Task: estimate the DFT-r2SCAN result for Ga2ZnNi (Cmcm).
Answer: 11 component of the elastic stiffness tensor in Voigt notation 101 GPa, 12 component of the elastic stiffness tensor in Voigt notation 109 GPa, 13 component of the elastic stiffness tensor in Voigt notation 77.8 GPa, 22 component of the elastic stiffness tensor in Voigt notation 217 GPa, 23 component of the elastic stiffness tensor in Voigt notation 65.6 GPa and 33 component of the elastic stiffness tensor in Voigt notation 203 GPa

Q: What does DFT-r2SCAN give for InPd14Sb (P4/mmm)?
A: The bulk resistivity times mean free path along the axis where the product is largest is 11.6 ×10⁻¹⁶ Ω m².